Computed values

1. Sn₂BaO₃ (Pnna), V_Sn⁰, supercell of 24 atoms: DFT-r2SCAN (remark: doubtful) total spin moment per cell 0.333 μB, maximum site-projected spin moment 0.078 μB
2. Fe₂ZrBa₃O₉ (P3̄m1): PET-OMat-S (machine-learned potential) G_H 73.46 GPa, isotropic Young's modulus in the Voigt–Reuss–Hill (VRH) scheme 183.6 GPa, elastic constant C11 231.7 GPa, elastic constant C12 74.79 GPa, elastic constant C13 62.33 GPa, elastic constant C33 236.6 GPa
3. TaMn2S6 (C2/m), sheet, 2 layers: r²SCAN+rVV10 (remark: doubtful: the k-mesh, or the interpolation on it, may be too coarse) net magnetic moment μ 0.6 μB per atom
4. Zr₂Hf₂S₇Se (Cm): PET-OMAD-S+D3(BJ) (machine-learned potential) formation energy -1.7 eV per atom
5. Sn₂AlLa₉ (P4/mmm), Al_La⁰ (site 1 of 4), 24-atom cell, chemical potentials of the pure elements: DFT-PBEsol defect formation enthalpy ΔH_f -0.3 eV
6. Hf₂Sc₃N₄(001) slab (C2/m), slab thickness = 13.4 Å: DFT-r2SCAN surface formation energy 2.1 J/m^2
7. Ir₆MnTi₅ (P2/m), vanadium substitutional on Ti (next to 8 Ir and 4 Ti), substitution level 1/10: DFT-HSE06 (remark: not the ground state) mean density of states in a window of roughly ±0.4 eV centred on E_F 0.276 states/eV per atom, spin polarization near E_F 4.63 %, total spin moment per cell 11.07 μB, maximum site-projected spin moment 4.264 μB
8. B3 ZnO, Pt_Zn, substitution level 1/16: AM05 ΔE_sub 5.6 eV
9. W₂V (I4/mmm), Mn_V, substitution level 1/9: DFT-r2SCAN ΔE_sub 0.8 eV
10. TiRb₃Cl₆ (R3̄): DFT-r2SCAN maximum site-projected spin moment 0.876 μB
11. In₄AgNi (P4/mmm), V_In⁰, supercell of 24 atoms: HSE03 mean density of states in a window of roughly ±0.4 eV centred on E_F 0.360 states/eV per atom
12. GaHgTeI (P3m1): HSE06+D3(BJ) calculated E_gap 1.5 eV